Formula & Space group & System & Theory & Average in-plane stress (tensile positive) [GPa] \\
\hline
K2SbNbO6 & Pmm2 & -3% biaxial strain in the (100) plane, other dimensions held & DFT (PBEsol) & -15.35 \\